Calculated properties

film of VSi2 on CdTe (110) by r²SCAN with HSE06 band edges (remark: this method failed a lab check: a barrier's change between two contacts on one III–V crystal; this method failed a lab check: a barrier's change between two nitrides or other such compounds on Si or Ge) -> Schottky barrier to the conduction band 0.114 eV, Schottky barrier to the valence band 1.13 eV
cubic YPd3 (111) on top of monoclinic Ta2O5 (100) by r²SCAN+rVV10 with HSE06 band edges (remark: this method failed a lab check: a barrier's change between two metals on one substrate) -> Schottky barrier to the conduction band 0.419 eV, Schottky barrier to the valence band 4.27 eV
cubic KHgF3 (100) covered by α-Al (100) by r²SCAN+rVV10 -> closest atomic contact across the interface 1.70 Å, interface dipole 0.0841 eV
GaAs1−xPx (x = 0.125)–In0.125Ga0.875P0.8125Sb0.1875 heterointerface on a (001) GaAs0.875P0.125 substrate by HSE06 with spin–orbit coupling -> electron barrier from GaAs0.875P0.125 into In0.125Ga0.875P0.8125Sb0.1875 0.244 eV, hole barrier from GaAs0.875P0.125 into In0.125Ga0.875P0.8125Sb0.1875 0.0188 eV, computed band gap Eg of GaAs0.875P0.125 1.47 eV, computed band gap Eg of In0.125Ga0.875P0.8125Sb0.1875 1.73 eV
Fdd2 Au2O3(010) on P21/c SrNb2O6(010) by r²SCAN+rVV10 -> work of separation per unit area 1.73 J m⁻², closest atomic contact across the interface 1.97 Å, interface dipole 0.669 eV
kesterite-type Cu2ZnGeTe4 (001) covered by face-centered cubic Au (100) by r²SCAN+rVV10 -> closest atomic contact across the interface 2.51 Å, interface dipole -0.192 eV
CsCl-type TiTc (110) covered by monoclinic CuAl (11-2) by r²SCAN+rVV10 -> work of separation per unit area 3.97 J m⁻², closest atomic contact across the interface 2.42 Å, contact potential difference -0.245 eV
cubic Rb2Se (110) covered by ReO3-type ScF3 (110) by r²SCAN+rVV10 -> work of separation per unit area 0.880 J m⁻², closest atomic contact across the interface 2.64 Å, interface dipole 3.01 eV
cubic ZrB12 (110) covered by α-Al (111), fit 4 by r²SCAN+rVV10 -> work of separation per unit area 2.52 J m⁻², closest atomic contact across the interface 2.15 Å, contact potential difference -1.04 eV
HfSe2/MoxW1−xSe2 (x = 0.75) bilayer by HSE06 with r²SCAN's spin-orbit shift -> computed band gap Eg of Mo0.75W0.25Se2 1.78 eV, computed band gap Eg of HfSe2 1.13 eV
tetragonal LaCuOS (001) covered by hexagonal CdS (10-10) by r²SCAN+rVV10 -> work of separation per unit area 0.927 J m⁻², closest atomic contact across the interface 2.45 Å, interface dipole 0.364 eV
cubic K2SiF6 (110) covered by face-centered cubic Ag (110), fit 3 by r²SCAN+rVV10 -> closest atomic contact across the interface 2.50 Å, interface dipole 0.484 eV
InAs0.5625P0.4375/InP on InP(001) by HSE06 with spin–orbit coupling -> electron barrier from InAs0.5625P0.4375 into InP 0.260 eV, hole barrier from InAs0.5625P0.4375 into InP 0.366 eV, computed band gap Eg of InAs0.5625P0.4375 0.757 eV, computed band gap Eg of InP 1.38 eV
413 MAX phase AlTi4N3 (0001) covered by hexagonal La (0001) by r²SCAN+rVV10 -> work of separation per unit area 2.80 J m⁻², closest atomic contact across the interface 3.00 Å, contact potential difference -1.54 eV
GaS/MoTeS bilayer by r²SCAN+rVV10 -> binding energy between the layers 15.1 meV Å⁻², interlayer distance 3.42 Å, interface dipole -0.0965 eV
trigonal TiS2 (0001) covered by cubic InSb (111)A by r²SCAN+rVV10 with HSE06 band edges -> hole barrier from InSb into TiS2 0.448 eV